[MACE-MPA-0 (machine-learned potential)] Ni2MnGa (space group No. 139), -3% strain applied along the [100] axis: mean atomic volume = 12.1 Å^3/atom
[PBE0@PBE] MgZn3S2Se2 (space group No. 156), +3% axial strain along [1-100] at fixed cross-section: computed smallest direct gap = 3.244 eV
[PBE+D3(BJ)] Au7Cu3 (space group No. 5) (remark: doubtful: it includes the strain energy of another functional's geometry): formation enthalpy = 0.05 eV atom⁻¹
[SevenNet-0 (machine-learned potential)] K2BiNbO6 (space group No. 123): elastic stiffness c44 = 61.56 GPa
[PBEsol] CeVO3 (space group No. 221) (remark: doubtful): net magnetization = 0.32 μB/atom
[LDA] TaNbMo2Co12 (space group P-6m2): density of states N(E) averaged over approximately EF ± 0.4 eV = 1.015 states/eV per atom, maximum local spin moment = 0.001 μB
[PBEsol] LiNa2CuSe2 (space group No. 187): lattice constant a = 4.155 Å, cell parameter along the c axis = 7.901 Å, theoretical density = 3.857 g/cm^3, mean NN distance = 2.631 Å, min. Na–1NN distance = 3.095 Å, longest center-to-vertex distance in the Na coordination polyhedron = 3.120 Å
[r2SCAN] α-quartz GeO2 (space group No. 154): computed energy gap = 4.09 eV [measured: band gap = 6.6 eV (hexagonal, quartz type)]
[BLYP] SnPtS4, sheet: mh* (harmonic average over directions) = 0.541 m_0
[LAK] Pb2SnTiO6 (space group No. 25): mean atomic volume = 13.6 Å^3/atom
[PBEsol] MoRu2Al (space group No. 225): mean atomic volume = 13.9 Å^3/atom
[r2SCAN] Ni2Cu5 (space group No. 166), under biaxial strain of +1.2% in the (0001) plane: computed energy gap = 0.00 eV
[PBE] Ba4Zn2AsPBi2 (space group No. 8), under biaxial strain of +1.5% in the (001) plane: longest center-to-vertex distance in the Bi coordination polyhedron = 2.929 Å, out-of-plane strain normal to (001) = -1.047 %
[LAK] half-Heusler TiCoSb, -1.2% strain applied along the [110] axis: mean atomic volume = 17.2 Å^3/atom
[HSE06@PBE] Li2TaNbO6 (space group No. 148), under biaxial strain of -1% in the (0001) plane: computed smallest direct gap = 4.984 eV
[AM05] MnAu2 (space group No. 139), under biaxial strain of +3% in the (001) plane: density of states N(E) averaged over approximately EF ± 0.2 eV = 0.351 states/eV per atom, Fermi-surface average of vF = 7.395 10⁵ m/s, spin polarization near the Fermi level = -10.05 %, maximum local spin moment = 3.781 μB, strain energy = 13.15 meV/atom, mean biaxial stress (tension positive) = 4.726 GPa [measured: unstrained MnAu2 (tetragonal, I4/mmm): ordered moment = 3.04 μB (for Mn, 290 K)]
[MACE-MPA-0 (machine-learned potential)] SnGe2N4 (space group No. 6): Hill shear modulus = 47.49 GPa, Hill-averaged Young's modulus = 125.2 GPa
[PET-OMat-S (machine-learned potential)] BaMnO2 (space group No. 166): mean atomic volume = 16.1 Å^3/atom
[PBEsol] ZrTaAlC (space group No. 164): mean atomic volume = 15.5 Å^3/atom
[r2SCAN] Y2ScInN4 (space group No. 8), under biaxial strain of -2% in the (001) plane: min. optical phonon freq. at Γ (imag. as negative) = 118.6 cm^-1, one-third of the trace of the high-frequency dielectric tensor = 8.166, n_avg (long-wavelength limit, mean over directions) = 2.858
[r2SCAN] SrIn2Si2 (space group No. 139): theoretical density = 5.069 g/cm^3, mean NN distance = 2.776 Å, lattice constant a = 5.002 Å, cell parameter along the c axis = 9.777 Å, average distance from the In site to its 4 nearest neighbors = 2.794 Å
[r2SCAN+D3(BJ)] Td-WTe2, under biaxial strain of -2.4% in the (001) plane: mean atomic volume = 25.3 Å^3/atom
[r2SCAN] BaSr2Hf3O9 (space group No. 123) (remark: doubtful): formation enthalpy = -3.73 eV atom⁻¹
[r2SCAN] Ga6N3P2As (space group P3m1), -1.2% biaxial strain in the (0001) plane: out-of-plane strain normal to (0001) = 0.553 %